With HSE06 ΔSCF on r²SCAN geometries, we obtain for a Ga atom (with a share of the trapped electrons; neighbours O at 1.88, 1.88 and 1.99 Å; nearest metal Zn at 2.50 Å; 2.54 Å from the defect) at interstitial H (charge -1; as a hydroxyl; nearest metals Zn at 2.3 Å, Zn at 2.4 Å, Zn at 2.5 Å, Ga at 2.5 Å and Zn at 2.7 Å) in amorphous gallium zinc oxide with an atomic Ga:Zn ratio of 1:5 (remark: not checked against measurements; a learned potential made the glass; metals trap two of the electrons, and in HSE06 such forms are almost never as stable as charge +1; includes a lasting rearrangement of the glass; without the cell's charged background, about 0.2 eV higher per unit of positive charge) a ΔBE(Ga 2p) relative to the Ga mean in the defect-free film of -0.23 eV.
With r²SCAN ΔSCF, we obtain for a Ga atom (with a share of the trapped electrons; neighbours O at 1.84, 1.92 and 1.99 Å; nearest metal Ga at 2.52 Å; 3.95 Å from the defect) at interstitial H (charge -1; as a hydroxyl; nearest metals Ga at 2.4 Å, Ga at 2.5 Å, Ga at 2.6 Å, Ga at 2.8 Å and Zn at 3.0 Å) in amorphous Ga-Zn oxide (Ga:Zn = 2:1) (remark: not checked against measurements; a learned potential made the glass; metals trap two of the electrons; includes a lasting rearrangement of the glass; without the cell's charged background, about 0.2 eV higher per unit of positive charge) a ΔBE(Ga 2p) relative to the Ga mean in the defect-free film of -0.27 eV.
With LAK ΔSCF on r²SCAN geometries, we obtain for a Ga atom (neighbours O at 1.82, 1.83 and 1.85 Å; H at 1.59 Å; nearest metal Zn at 2.86 Å; 1.59 Å from the defect) at an O vacancy with one H 2.5 Å away (charge -1; as H on metal; the missing O was bonded to 1 In and 2 Zn; the metals nearest to the vacant site are Zn at 1.2 Å, In at 1.9 Å, Zn at 2.8 Å, Ga at 3.1 Å and Ga at 3.4 Å) in InGaZnO4 (amorphous, low density, 5.24 g/cm³) (remark: not checked against measurements; a learned potential made the glass; metals trap two of the electrons, and in HSE06 such forms are almost never as stable as charge +1; without the cell's charged background, about 0.2 eV higher per unit of positive charge) a ΔBE(Ga 2p) relative to the Ga mean in the defect-free film of -0.27 eV.
Calculations on a Ga atom (neighbours O at 1.81, 1.88 and 1.94 Å; H at 1.53 Å; nearest metal Ga at 3.04 Å; 1.53 Å from the defect) at an O vacancy holding two H (charge 0; as two H on metals; the missing O was bonded to 2 Ga; nearest metals Ga at 1.7 Å, Ga at 1.9 Å, Ga at 2.6 Å, In at 3.4 Å and In at 3.5 Å) in amorphous In-Ga oxide (In:Ga = 1:2) with LAK ΔSCF on r²SCAN geometries (remark: not checked against measurements; a learned potential made the glass; includes a lasting rearrangement of the glass) yield a ΔBE(Ga 2p) relative to the Ga mean in the defect-free film of 0.04 eV.
With r²SCAN ΔSCF, we obtain for a Ga atom (neighbours O at 1.86, 1.88, 1.93 and 2.17 Å; H at 1.63 Å; nearest metal Zn at 2.89 Å; 1.63 Å from the defect) at an O vacancy holding one H (charge -1; as H on metal; the missing O was bonded to 1 In, 1 Ga and 2 Zn; nearest metals Zn at 1.6 Å, Zn at 1.8 Å, Ga at 2.2 Å, In at 2.3 Å and Zn at 2.6 Å) in a-In–Ga–Zn–O with cation ratio In:Ga:Zn = 1:3:6 (remark: not checked against measurements; a learned potential made the glass; it may ionize in a larger cell; metals trap two of the electrons, and in HSE06 such forms are almost never as stable as charge +1; without the cell's charged background, about 0.2 eV higher per unit of positive charge) a ΔBE(Ga 2p) relative to the Ga mean in the defect-free film of -0.32 eV.
Calculations on a Ga atom (neighbours O at 1.85, 1.89 and 1.93 Å; H at 1.55 Å; nearest metal Zn at 3.10 Å; 1.55 Å from the defect) at an O vacancy holding two H (charge 0; as two H on metals; the missing O was bonded to 2 Ga and 1 Zn; nearest metals Ga at 1.8 Å, Ga at 2.4 Å, Zn at 2.6 Å, Ga at 3.0 Å and Ga at 3.6 Å) in a-In–Ga–Zn–O with cation ratio In:Ga:Zn = 1:4:1 with r²SCAN ΔSCF (remark: not checked against measurements; a learned potential made the glass; includes a lasting rearrangement of the glass) yield a ΔBE(Ga 2p) relative to the Ga mean in the defect-free film of 0.00 eV.
With HSE06 ΔSCF on r²SCAN geometries, we obtain for a Ga atom (with a share of the trapped electrons; neighbours O at 1.84, 1.90 and 1.91 Å; nearest metal Ga at 2.44 Å; 4.29 Å from the defect) at interstitial H (charge -1; as a hydroxyl; nearest metals Ga at 2.2 Å, Zn at 2.5 Å, Ga at 2.5 Å, Ga at 2.7 Å and Ga at 3.1 Å) in amorphous Ga-Zn oxide (Ga:Zn = 5:1) (remark: not checked against measurements; a learned potential made the glass; metals trap two of the electrons; includes a lasting rearrangement of the glass; without the cell's charged background, about 0.2 eV higher per unit of positive charge) a ΔBE(Ga 2p) relative to the Ga mean in the defect-free film of -1.31 eV.
With r²SCAN ΔSCF, we obtain for a Ga atom (neighbours O at 1.84, 1.90 and 1.90 Å; H at 1.53 Å; nearest metal Ga at 3.00 Å; 1.53 Å from the defect) at interstitial H (charge -1; as H on metal; nearest metals Ga at 1.5 Å, Ga at 2.7 Å, Ga at 2.9 Å, In at 3.2 Å and Ga at 3.3 Å) in amorphous indium gallium oxide with an atomic In:Ga ratio of 1:5 (remark: not checked against measurements; a learned potential made the glass; usually not the lowest form at this charge; includes a lasting rearrangement of the glass; without the cell's charged background, about 0.2 eV higher per unit of positive charge) a ΔBE(Ga 2p) relative to the Ga mean in the defect-free film of 0.12 eV.